crystal; space group; system; method; remark; result
gas-phase ligand-exchange reaction VCl4 + BH3 → VHCl3 + BH2Cl; -; -; collision-limit rate theory on CCSD(T)//ωB97X-D3(BJ); "not checked against measurements; no saddle was found, and the real rate may be far lower; a second search found a slower path, over a saddle"; "base-10 logarithm of an upper limit to the limiting high-pressure rate constant k∞ in cm³ molecule⁻¹ s⁻¹ at 100 °C -11.9; base-10 logarithm of an upper limit to the limiting high-pressure rate constant k∞ in cm³ molecule⁻¹ s⁻¹ at 200 °C -10.9; base-10 logarithm of an upper limit to the limiting high-pressure rate constant k∞ in cm³ molecule⁻¹ s⁻¹ at 300 °C -10.2; base-10 logarithm of an upper limit to the limiting high-pressure rate constant k∞ in cm³ molecule⁻¹ s⁻¹ at 400 °C -9.8"
Mo_Si at the (101) twin boundary of MnP-type NiSi; -; substituting for Si 3.2 Å from the boundary plane, one solute atom per 1.01 nm²; r²SCAN; not checked against measurements; solute segregation energy, referenced to a substitutional site in bulk NiSi (negative values favour segregation) -0.26 eV
amorphous indium gallium oxide with an atomic In:Ga ratio of 2:1; -; "O atom (bonded to 3 In and 1 Ga; 3.82 Å from the defect) at interstitial H (charge +1; as a hydroxyl; nearest metals In at 2.5 Å, In at 2.7 Å, In at 2.7 Å, In at 2.8 Å and In at 2.9 Å)"; r²SCAN; "not checked against measurements; a learned potential made the glass; without the cell's charged background, about 0.2 eV higher per unit of positive charge; with the core hole its sign may differ"; "O 1s XPS binding energy shift (initial-state approximation) referenced to the mean of all O sites in the defect-free film 0.84 eV; change in the atom's initial-state O 1s binding energy on introducing the defect 0.09 eV"
diffusion of the O interstitial or interstitialcy along the (0001) twin boundary in WC-type TaN; -; -; RPBE; not checked against measurements; segregation energy relative to the same defect in bulk TaN (negative = favourable) 0.11 eV
gaseous GeCl2; -; name: germanium dichloride; binary-encounter-Bethe (BEB) theory on G0W0 levels//ωB97X-D3(BJ); not checked against measurements; "total electron-impact ionization cross section Q_ion(12 eV) 0.287 Å²; total electron-impact ionization cross section Q_ion(15 eV) 1.90 Å²; total electron-impact ionization cross section Q_ion(20 eV) 4.62 Å²; total electron-impact ionization cross section Q_ion(30 eV) 8.01 Å²; total electron-impact ionization cross section Q_ion(50 eV) 10.3 Å²; total electron-impact ionization cross section Q_ion(70 eV) 10.5 Å²"
gas-phase reaction Ni(CH2CHCH2)Cp + SiCl4 → NiCpCl + SiCl3CH2CHCH2; -; -; PW6B95-D3(BJ)//ωB97X-D3(BJ); "not checked against measurements; part of the path wasn't followed, so the barrier may be higher"; activation enthalpy at 298 K relative to the separated reactants on the singlet surface 114.6 kJ/mol
NH2/NH-terminated amorphous Si3N4 (4.3 NH2/nm², 4.3 NH/nm²); -; loss peak (mostly the symmetric N-H stretch of weakly hydrogen-bonded NH2 bonded to Si) in the infrared difference spectrum (after less before, reacting groups only, field normal to the surface, 20 cm-1 line width) of the step N-H* + SiMe3(NMe2) → N-SiMe3* + HNMe2, 1.2 nm² cell; r2SCAN+rVV10; "such values missed their lab check in r2SCAN+rVV10; one small patch, and a learned potential made the glass; the product may have lower forms"; harmonic frequency 3442 cm-1
aqueous conversion of [ReO2(C6H6O7)(OH)(H2O)] (distorted octahedral, singlet, ligand bound by 1 alcohol O and 1 carboxyl O, protonated at carboxyl O ×2) to [ReO3(C6H7O7)] (trigonal bipyramidal, singlet, ligand bound by 1 alcohol O and 1 carboxyl O, protonated at carboxyl O ×3); -; "balanced by liquid water; ligand, in any protonation state: citrate"; LC-ωPBE-D3(BJ)/SMD//B3LYP-D4 with no outer waters; not checked against measurements; standard ΔG at 25 °C -29.4 kJ/mol
AlAs coherently grown on (001)-oriented GaAs; -; "Ga atom (bonded to 4 As at 2.46 Å; 2.1 Å into the GaAs from the interface) in a stack"; PBEsol ΔSCF on HSE06 geometries; "atoms' shifts narrowly missed their lab check; one small model of the interface"; "EB − ⟨EB⟩ for Ga 2p (average taken inside the GaAs) 0.05 eV; Ga 2p core-level shift in the initial-state approximation, referenced to the mean line inside the GaAs 0.03 eV; screening contribution to the Ga 2p binding energy shift relative to the average in the GaAs interior 0.02 eV"
diamond-cubic Ge; Fd-3m; Ta_Ge, charge +1, Ta relaxed off the site, like an interstitial beside a vacancy, no free-carrier scattering, 1e20 defects/cm³; r2SCAN + T-matrix and Boltzmann transport; this method missed its lab check on dopants that give free carriers; "average phonon-defect scattering rate at 0.5 THz 0.098 ns⁻¹; average phonon-defect scattering rate at 1 THz 2.0 ns⁻¹; average phonon-defect scattering rate at 1.5 THz 30 ns⁻¹; average phonon-defect scattering rate at 2 THz 87 ns⁻¹; average phonon-defect scattering rate at 3 THz 140 ns⁻¹; average phonon-defect scattering rate at 4 THz 180 ns⁻¹"
MoO2Cl2 adsorbed on bare anatase TiO2(001); -; coverage 0.78 per nm², intact; HSE06-D3//r2SCAN+rVV10; "not checked against measurements; partly dissociated, with a bond stretched by over 18%; the real surface's reconstruction is left out; the surface is metastable, as it has a lower form; a bond of the surface opens"; adsorption energy (negative if bound) -3.79 eV
reaction ScBr3* + H* → ScBr2* + HBr* on Sc/Si-terminated ScSi(010) (axes c < a < b); -; -; RPBE//rev-vdW-DF2; "the path's real top is probably higher; probably too high; only an estimate, as no saddle converged; the top lies below the separated reactants or products"; reaction barrier referenced to the separately adsorbed reactants 2.77 eV
4H-SiC; -; Sc_Si-Al_Si, 4H polytype, charge -1, spin 1/2, on the hexagonal site of Si and the quasi-cubic site of Si, about Cs symmetry, nucleus: Si with 4 C at 1.85 to 1.91 Å, 3.36 Å from the atom with the most spin, mean of 2 alike; DD-PBE0 on HSE06 geometries; the isotropic part lacks core polarization; "²⁹Si isotropic hyperfine coupling constant 1.71 MHz; axial spin-dipolar term b of the ²⁹Si A-tensor (A∥ = a_iso + 2b) -0.35 MHz"
α-phase Ga2O3 (space group R-3c) with 6.25% of the Ga atoms replaced by Ti (2.6×10²¹ cm⁻³); -; periodic array of neutral dopants, at the undoped r2SCAN lattice, site symmetry 1, no spin-orbit coupling; HSE06 on r2SCAN geometries; "not checked against measurements; another form is close in energy, and other methods may prefer it"; "calculated average position of the spin-majority impurity-derived gap band with respect to the valence band top 3.28 eV; calculated energy of the in-gap impurity band bottom in the majority-spin channel with respect to the valence band edge 3.26 eV; calculated in-gap IB maximum, E_max − Ev (majority spin) 3.29 eV; occupancy of the majority-spin in-gap impurity band 100 %; Ti-projected weight of the in-gap impurity band (majority spin) 86 %; total projected weight on Ti's neighbors of the in-gap impurity states in the majority spin channel 8 %"
Si₂Ge≡Si• defect at a HfO2/SiO2 dielectric on Si0.5Ge0.5(001) pseudomorphic to Si; -; 0.5 Å into the Si0.5Ge0.5 from interface 1, the upper (001) face of Si0.5Ge0.5 against SiO2, total charge 0, reaction: Si-H → bare Si + H in a nearby bond; HISS + transition-state theory with a kT/h prefactor; "one path at one site in one model; the same calculation in HSE06 missed its lab check"; "log₁₀ of the forward reaction rate (s⁻¹) including zero-point energy at 125 °C -21.9; log₁₀ of the forward reaction rate (s⁻¹) including zero-point energy at 400 °C -7.4"
gas-phase oxidative addition WCp2 + CH4 → WH(CH3)Cp2; -; -; transition-state theory with Eckart tunneling on PBE0-D3(BJ)//ωB97X-D3(BJ); "the same calculation in ωB97M-V missed its lab check on rates; needs a change of spin, so may be far slower; may be far slower at low pressure; a path in another spin may be far faster; strong spin-orbit coupling is left out"; "log10 of the high-pressure-limit rate constant (cm³ molecule⁻¹ s⁻¹) for the triplet pathway at 100 °C -35.1; log10 of the high-pressure-limit rate constant (cm³ molecule⁻¹ s⁻¹) for the triplet pathway at 200 °C -30.2; log10 of the high-pressure-limit rate constant (cm³ molecule⁻¹ s⁻¹) for the triplet pathway at 300 °C -27.0; log10 of the high-pressure-limit rate constant (cm³ molecule⁻¹ s⁻¹) for the triplet pathway at 400 °C -24.6"
F/AlN(10-10) with 13.0 F atoms nm⁻² adsorbed on the originally clean surface; -; removal of one surface atom as AlF3(g), 0.93 nm² cell; r2SCAN+rVV10; "not checked against measurements; a rebuilt layer, which a real surface needn't reach; an upper bound; not fully relaxed"; energy of removal at the most favourable site found, using surface ligands where any are needed 4.04 eV
Zn-substituted GaAlAs2 (P-4m2, 3.12% of Al atoms replaced, dopant density 3.4×10²⁰ cm⁻³); -; ordered alloy, periodic array of neutral dopants, at the undoped r2SCAN lattice, no spin-orbit coupling; r²SCAN; the same calculation in HSE06 missed its lab check; "increase in the optical gap ΔEg,opt 0.118 eV; free-hole optical mass m_opt 0.485 m0; unscreened Drude plasma energy 0.986 eV"
the aqueous oxidation of the Ga-P bond of Ga(OH)2(H2O)-PH2 (a cluster model of GaP) by H2O2 with H3O⁺; -; 3 further explicit waters, etchant at 1 mol/L, its parts already together, multistep oxidation; ωB97M-V/SMD//B3LYP-D4; "this method missed its lab check; probably too high, as this functional overestimates saddles with a long O-O bond; includes the metal's uptake of water; the metal may hold too few waters"; electronic energy of the third transition state relative to the separated reactants (P-O forms, Ga-P breaks, O-O breaks and H transfer) 9.9 kJ/mol
zircon-type HfSiO4; -; Cu_Hf, charge -1, spin 1, about C2v symmetry, nucleus: Si with 4 O at 1.61 to 1.63 Å, 2.67 Å from the atom with the most spin; DD-PBE0 on HSE06 geometries; the isotropic part lacks core polarization; "²⁹Si isotropic hyperfine coupling constant 10.7 MHz; axial spin-dipolar term b of the ²⁹Si A-tensor (A∥ = a_iso + 2b) 0.66 MHz"
bare (111)-oriented palladium surface; -; ordered monolayer of the amine C12H27N (R-NH2 → RNH2*, R = dodecyl), 3.81 molecules per nm², 1 per cell; r2SCAN+rVV10 on rev-vdW-DF2 geometries; "not checked against measurements; r2SCAN+rVV10's magnetism here may be an artefact"; "grafting energy per molecule from the vapour onto the ungrafted surface (favourable when negative) -2.10 eV; substrate work function before coating 5.35 eV"
amorphous LaAlO3; -; reaction Al-O + CH3OH → Al-OCH3 + H-O of one molecule with one Al-O bond, at one 1.75 Å bond picked as typical, with the attacked Al bonded to 4 O, and the leaving O to 2 Al and 2 La at angles of 85°, 121° and 126° to the bond; r2SCAN+rVV10; "not checked against measurements; a learned potential made the glass; other bonds change too; the search is unsure in glasses with a metal"; E(pre-reaction complex) − E(empty glass) − E(free molecule) 2.31 eV
reactant adduct in the vapor-phase protolysis step Ta(CH3)2(OH)Cl2 + H2O → Ta(CH3)(OH)2Cl2 + CH4; -; singlet; ωB97X-D3(BJ); -; "H-C internuclear distance for the bond formed in going from reactants to products 3.06 Å; Mayer bond index of the H-C bond that the reaction creates 0.00"
Al substituting for Ni at the coincidence interface of Si-terminated NiSi2(111) with O-terminated α-quartz SiO2(0001); -; one solute atom per 0.88 nm², matched at 7:4 surface cells, rotated by 19.1°, SiO2 strained by 2.4% and 2.4%; PBEsol; "the same calculation in r2SCAN missed its lab check; an idealized interface, with no sites tried inside the SiO2; the partner has distorted; the conductor would break within itself first; the bare oxygen-rich face may have a lower form"; Rice-Wang change in work of separation per solute atom, solute on the NiSi2 fracture surface (negative if embrittling) -1.28 eV
bromellite (BeO); -; Ga_i, in the lowest form on its migration path; r²SCAN; "a rival form or path lies close; not checked against measurements"; "minimum eigenvalue of the elastic dipole tensor P(q = +1), electron chemical potential at the VBM (positive for a defect that expands the host) 17.1 eV; middle principal elastic dipole moment at charge +1, Fermi level at VBM (sign convention: positive expands the crystal) 25.5 eV; P1 in the +1 charge state for EF = Ev (elastic dipole principal values ordered P1 ≥ P2 ≥ P3, positive for dilatation of the crystal) 43.9 eV"
amorphous In-Ga-Zn oxide (In:Ga:Zn = 2:1:3); -; O atom (bonded to 3 In and 1 Zn at 2.01 to 2.25 Å), defect-free, quenched sample 4; r2SCAN with semicore states; "such values missed their lab check; a learned potential made the glass"; ¹⁷O quadrupolar coupling constant C_Q -2.99 MHz
aminated m-HfO2(001) with 3.8 bridging NH2/nm² and 3.8 bridging OH/nm²; -; "surface Hf atom (bonded to 5 O and N, and to O of the adsorbate; 1.2 Å below the adsorbate-free surface's top heavy atom) beside adsorbed atomic O, coverage 0.95 per nm²"; PBEsol ΔSCF on r2SCAN+rVV10 geometries; "its lab check passed, but had no case like this; the surface is metastable, as it has a lower form; its calibration, in a metal, may not carry over; at best metastable, as a reacted form is lower; a bond of the surface opens; less sure for a transition metal in a compound"; EB(Hf 4f7/2) (adsorbate-free surface E_vac = 0, calibrated to one experimental line) 20.10 eV
Bi_3/(2×1)-O/Mo(110) (θ_O = 0.5 ML, O at 3-fold hollow sites); -; unreacted with the surface; r2SCAN+rVV10; this method missed its lab check; energy of the non-flat (heaped or upright) geometry referenced to the flat-lying geometry 2.02 eV
interstitially incorporated Ni in amorphous WO3; -; Fermi level at mid-gap; DD-PBE0 on r2SCAN geometries; "not checked against measurements; a learned potential made the glass"; thermodynamically stable charge state 2 e
reaction ZrBr4(g) + 3 Al(CH3)3(g) → ZrAl3(s) + 5/2 C2H6(g) + 4 CH3Br(g); -; -; r2SCAN+rVV10//rev-vdW-DF2; this method missed its lab check, putting depositions too far uphill; "electronic reaction energy ΔEr 2.63 eV; Gibbs reaction energy at 200 °C, all gases at 1 bar each 2.39 eV; Gibbs reaction energy at 300 °C, all gases at 1 bar each 2.28 eV; Gibbs reaction energy at 400 °C, all gases at 1 bar each 2.20 eV"
pristine Cu2O(111); -; "surface Cu atom (bonded to H and O; 1.1 Å below the adsorbate-free surface's top heavy atom; one of 3 alike) beside reacted trisilylamine (split into H8NSi3 (on Cu and O) and H (on Cu)), coverage 0.81 per nm²"; r2SCAN+rVV10; "another termination may be more stable; the surface is metastable, as it has a lower form; other products may be lower"; "d(Cu–H) 1.66 Å; d(Cu–O) 1.84 Å"
triclinic ordered GeSe0.25S0.75; P-1; B_i, an ordered alloy; G₀W₀@r2SCAN + r2SCAN+rVV10 relaxation energies; "a lower state may be missing; not converged with the cell's size; not checked against measurements"; charge-state transition level (2-/3-) referenced to the VBM 1.28 eV